Simulation summary

SevenNet-l3i5 (machine-learned potential) gives C on the N site in Zr6Hf3N [No. 36] (1/4 substitution) a substitution energy of 1.7 eV.
r2SCAN gives a neutral Mg vacancy defect (site 3 of 3) in Mg2Li4SiGe [No. 35] (supercell of 32 atoms) a calculated maximum gap around the Fermi energy of 0.280 eV and a calculated ε(lowest unoccupied) − ε(highest occupied) of 0.000 eV.
r2SCAN predicts that Sb substituting for Ir in Cs2IrCl4Br2 [I4/mmm] (1 in 4) has a N(E) within ~0.4 eV of EF of 0.502 states/eV per atom, a near-EF spin polarization of -37.29 %, a total magnetic moment per cell of 2 μ_B and a maximum atom-resolved spin moment of 0.417 μ_B.
PBEsol predicts that a neutral P antisite on the As site in Ga4PAs2Sb [No. 111] (supercell of 32 atoms) has a calculated ε(lowest unoccupied) − ε(highest occupied) of 0.123 eV.
PET-OMat-S (machine-learned potential) predicts that a neutral Y vacancy (site 1 of 2) in YScN2 [P-3m1] (48-atom cell, from the pure elements) has an E_form of 8.3 eV.
HSE06 gives a (100)-oriented surface of Cu3SrGe2 [No. 12] (slab thickness = 21.3 Å) an electron work function of 3.8 eV.
rSCAN predicts that B5P2AsBiSb [P1] (remark: doubtful: it includes the strain energy of another functional's geometry) has a ΔE_mix vs. P1 B5P2AsSb2 and P1 B5P2AsBi2 of 0.417 meV atom⁻¹.
LDA gives an atomically thin sheet of TlAsS2 [No. 2] (1 ML) a me* of 0.61 m_e.
SevenNet-0 (machine-learned potential) predicts that GaCoRuTa [No. 216] has a lowest Γ-point phonon frequency excluding acoustic modes (imaginary reported as negative) of 75.67 cm⁻¹.
r2SCAN gives Zn3PtCa3 [No. 2] a N(E) within ~0.4 eV of EF of 0.563 states/eV per atom.
r2SCAN predicts that a thin film exposing the (100) face of Al7Mg2Ca3 (film thickness ~14 Å, plane indexed on the ordered lattice, Ga replacing the outermost Al atoms) (remark: doubtful: a label or description may not fit the structure that was computed) has an electron work function of 3.4 eV.
HLE17 predicts that Te on the Se site (site 3 of 4) in silicon diselenide [No. 14] (1/32 substitution) has a calculated maximum gap around the Fermi energy of 2.482 eV and a calculated ε(lowest unoccupied) − ε(highest occupied) of 2.482 eV. When undoped SiSe2 (phase not stated) is measured, the band gap is 2.4 eV.
r2SCAN gives ScBiO3 [P-1] an onset of the high-absorption region (α ≥ 10/μm) of 3.383 eV, an optical reflectivity at a wavelength of 589 nm of 17.59 %, a refractive index at a wavelength of 589 nm of 2.445, a k (589 nm) of 0.000, a refractive index at a wavelength of 193 nm of 2.342 and a k (193 nm) of 1.586.
PBEsol gives the (001) surface of VMo4 [C2/m] (10.7 Å film) an E_surf of 3.5 J/m².
PBEsol gives Pt2Ir2La2P3 [No. 119] a N(E) within ~0.2 eV of EF of 0.346 states/eV per atom, a polycrystalline shear modulus in the Voigt-Reuss-Hill approximation of 78.55 GPa, a Young's modulus E in the Hill approximation of 204.8 GPa, a C11 of 282.8 GPa, a C12 of 126.1 GPa and a C13 of 115.6 GPa.
HSE06 predicts that a (110)-oriented surface of Al5Ni3Pt2 [No. 10] (slab thickness = 8.2 Å) (remark: doubtful: it includes the strain energy of another functional's geometry) has an E_surf of 1.9 J/m².
HSE06 gives the (101) surface of WGe2 [I4/mmm] (9.2 Å film) (remark: doubtful: it includes the strain energy of another functional's geometry) an E_surf of 1.7 J/m².
PBEsol gives MnVZr2Ge2 [No. 115] (remark: doubtful) a formation energy of -0.7 eV per atom.
PBEsol predicts that SnCo2Zr2 [No. 65] has a formation energy of -0.5 eV per atom.
HISS gives the (100) surface of EuHBr [P4/nmm] (6.1 Å film) a net spin moment of 2.3 Bohr magnetons per atom.
r2SCAN+SOC predicts that the (0001) surface of YPt2Pd3 [R-3m] (14.0 Å film) has a N(E) within ~0.2 eV of EF of 0.708 states/eV per atom.
r2SCAN gives a (110)-oriented surface of Heusler SnNi2Nb (slab thickness = 6.5 Å) a ⟨dNN⟩ of 2.582 angstrom, an extent of the slab's atomic coordinates along the surface normal of 4.818 angstrom and a closest atom–atom distance of 2.504 angstrom.
SOGGA gives BaZrPd2Sb2 [P-3m1] a N(E) within ~0.2 eV of EF of 0.499 states/eV per atom.
PBEsol gives YBO2Se [No. 36] a K0 of 56 GPa.